| formula | case | functional | remark | lower principal in-plane strain from the bulk's lattice (positive if tensile) [%] | higher principal in-plane strain from the bulk's lattice (positive if tensile) [%] | energy gained by relaxing the in-plane lattice [meV per cation] |
|---|---|---|---|---|---|---|
| substrate-free cubic CeO₂ film (Fm-3m fluorite phase, (111) orientation, 5 cation layers) | uncapped, lattice free to relax in plane, pre-relaxation areas | r2SCAN+rVV10 | not checked against measurements | -1.62 | -1.61 | 19.3 |